First-principles data

TM gives Hf2 S3 Se2 Te1 Ti1 (Cm) (remark: doubtful: it includes the strain energy of another functional's geometry) a formation energy of -1.34 eV/atom.

LDA predicts that Ag1 Br2 Cl4 Na2 Tl1 (P1) has a formation energy of -1.24 eV/atom.